Formula & Space group & Method & Result \\
\hline
B1 O3 Tl1 & R3̄c, no. 167 & DFT-r2SCAN & highest hole effective mass in any crystal direction 2.36 m₀; separation ΔE between the top valence band and the next lower band at the hole band edge 0.78 eV; minimum vertical separation between the two lowest conduction bands near the CBM 3.28 eV; minimum energy spacing between the highest and second-highest valence bands near the band edge 0.46 eV \\
Na1 S2 Sb1 & Pm, no. 6 & DFT-r2SCAN & highest hole effective mass in any crystal direction 0.62 m₀; hole density-of-states effective mass 0.30 m₀; separation ΔE between the top valence band and the next lower band at the hole band edge 1.17 eV; minimum energy spacing between the highest and second-highest valence bands near the band edge 1.03 eV \\
double perovskite Cs₂AgAsCl₆ & - & DFT-r2SCAN & highest hole effective mass in any crystal direction 0.45 m₀; separation ΔE between the top valence band and the next lower band at the hole band edge 1.01 eV; minimum energy separation to the next conduction band for states near the CBM 1.97 eV; minimum energy spacing between the highest and second-highest valence bands near the band edge 0.91 eV; energy separation between the CBM and the opposite-spin conduction band edge 0.00 eV; energy separation between the VBM and the opposite-spin valence band edge 0.00 eV \\
tetrarooseveltite (BiAsO₄) & - & DFT-r2SCAN & highest hole effective mass in any crystal direction 1.49 m₀; separation ΔE between the top valence band and the next lower band at the hole band edge 0.52 eV; minimum energy separation to the next conduction band for states near the CBM 1.01 eV; minimum energy spacing between the highest and second-highest valence bands near the band edge 0.26 eV; energy separation between the CBM and the opposite-spin conduction band edge 0.00 eV; energy separation between the VBM and the opposite-spin valence band edge 0.00 eV \\